When BiEu2Sb2 (Immm) (P = 0.5 GPa) is calculated with DFT (PBEsol), the calculated band gap Eg is 0.00 eV.